r²SCAN with half a core hole predicts that an O atom (neighbours Ga at 1.83 Å (which has 4 O), Ga at 1.91 Å (5 O), Zn at 1.91 Å (4 O); 1.79 Å from the defect) at an O vacancy (charge +2; the missing O was bonded to 1 In, 1 Ga and 1 Zn; nearest metals Zn at 1.7 Å, Ga at 1.9 Å, In at 2.3 Å, Ga at 3.5 Å and Ga at 3.8 Å) in amorphous oxide with a metal composition of In:Ga:Zn = 2:3:1 (1 eV smearing, energy calibration from the experimental ZnO peak position) (remark: such values missed their lab check; a learned potential made the glass) has an onset energy of the oxygen K-edge NEXAFS spectrum at the 0.25 Mb level of 532.40 eV, an O K-edge absorption centroid position in the 528–548 eV window of 539.09 eV, a location of the 1st of 3 maxima in the O K-edge absorption cross-section of 535.9 eV, an energy position of oxygen K-edge XANES peak 2 of 3 of 538.0 eV and an energy of the 3rd of 3 absorption maxima at the oxygen K edge of 540.6 eV.
rev-vdW-DF2//r²SCAN+rVV10 gives O₂ adsorbed on F-bearing α-quartz SiO₂(0001) (9.7 F per nm²) (intact molecule, surface coverage 0.70 nm^-2) (remark: not checked against measurements) an adsorption energy, defined as E(adsorbate/surface) − E(surface) − E(free adsorbate) of -0.08 eV.
LAK + defect scattering theory gives the N–vacancy complex (Nᵢ–v_Zr) in AlZr₃ [No. 221] (remark: not checked against measurements) a residual resistivity per atomic percent in the dilute limit of 52.7 μΩ cm per at.%.
HSE06 on r²SCAN geometries predicts that an In atom (bonded to 5 O; 3.84 Å from the defect) at interstitial H (charge +1; as a hydroxyl; nearest metals In at 2.3 Å, Ga at 2.4 Å, Ga at 2.7 Å, In at 3.0 Å and In at 3.2 Å) in amorphous In-Ga oxide (In:Ga = 2:1) (remark: such values missed their lab check, which had only other elements; a learned potential made the glass) has a ¹¹⁵In nuclear quadrupole coupling constant (C_Q) of 280 MHz.
DD-r²SCAN predicts that the Ba–vacancy complex (Ba_Hf–v_O) in monoclinic HfO₂ (3-fold Hf-coordinated O site, mean distance 2.08 Å, total magnetic moment 0 μB for q = -2 and 1 μB for q = -3) has a (2-/3-) charge transition level above the VBM of 6.10 eV and a (2-/3-) charge transition level below the CBM of 0.48 eV.
r²SCAN gives vacancy-assisted Ca migration in NTa₂ [No. 162] (on the Ta sublattice, in a pair with one Ta vacancy) a QTAIM charge of Ca in the ground-state configuration of 1.19 e, a Ca magnetic moment in the lowest-energy configuration of 0 μ_B, a defect-induced volume change upon relaxation, lowest-energy state of 0.4 Å³ and a minimum Ca-N distance in the ground state of 2.26 Å.
r²SCAN gives the H interstitial in MoSi₂ [No. 139] (H₂ partial pressure of 1 bar, provided no compound precipitates) (remark: not checked against measurements) a base-10 logarithm of the solid solubility of hydrogen at 100 °C in atoms per matrix atom of -20.4, a base-10 logarithm of the solid solubility of hydrogen at 400 °C in atoms per matrix atom of -12.9 and a base-10 logarithm of the solid solubility of hydrogen at 800 °C in atoms per matrix atom of -9.3.
rev-vdW-DF2//r²SCAN+rVV10 gives the ligand transfer F* + AlCl(CH3)2 → CH3* + AlFCl(CH3), which hands CH3 to a top Al atom (originally bonded to 3 O and 3 F; already with 1 CH3 in place of as many F) on fluorinated α-Al2O3(0001), with 15.3 F per nm² (1.37 nm² cell) (remark: not checked against measurements; a surface atom is also pulled from its site; other bonds change too; the product has a lower form) a ΔE_r from isolated reactants to desorbed products of 1.46 eV and a desorption energy of the product molecule of 1.18 eV.